DFT results

With PBE, we obtain for ordered Al0.25In0.25Ga0.5Sb (Pm) (remark: doubtful) a θD from the mean sound velocity of 225.7 K.
With PBEsol, we obtain for ordered InP0.25As0.75 (Pm) (remark: doubtful) a θD from the mean sound velocity of 229.9 K.
With r2SCAN, we obtain for CaAg (R-3m) a θD from the mean sound velocity of 210.2 K.
With PBE, we obtain for BaSrLiReO6 (F-43m) a θD from the mean sound velocity of 372.7 K.
With MACE-MPA-0 (machine-learned potential), we obtain for ordered CdSe0.5S0.5 (P4/mmm) a θD from the mean sound velocity of 255.1 K.
With PET-OMAD-S+D3(BJ) (machine-learned potential), we obtain for ordered MgSn0.25Si0.75N2 (P3m1) a θD from the mean sound velocity of 668.6 K.
With SevenNet-l3i5+D3(BJ) (machine-learned potential), we obtain for HfZrGeSiO8 (Pm) a θD from the mean sound velocity of 617.2 K.
With PET-MAD-S 1.6 (machine-learned potential), we obtain for D03 Ta3W (Fm-3m) a θD from the mean sound velocity of 203.6 K.
With r2SCAN, we obtain for ordered Si0.75Ge0.25 (P-4m2) a θD from the mean sound velocity of 547.0 K.
Calculations on CaSn3Ta4O14 (R-3m) with SevenNet-0 (machine-learned potential) yield a θD from the mean sound velocity of 443.8 K.
With PBEsol, we obtain for TaMoN2 (P3m1) a θD from the mean sound velocity of 334.1 K.
With SevenNet-l3i5 (machine-learned potential), we obtain for NaBO2 (P21/c) a θD from the mean sound velocity of 418.6 K.
Calculations on Sn3SiO8 (P2) with rigid-ion Morse (force field) yield a θD from the mean sound velocity of 586.3 K.
Calculations on Sr2PbAl3Ge3H3 (R3) with PBEsol yield a θD from the mean sound velocity of 334.6 K.
Calculations on ordered PbSe0.5S0.5 (P4/mmm) with PET-OMAD-S (machine-learned potential) yield a θD from the mean sound velocity of 189.6 K.
Calculations on AlGaF6 (R-3) with PET-MAD-S 1.6 (machine-learned potential) yield a θD from the mean sound velocity of 546.8 K.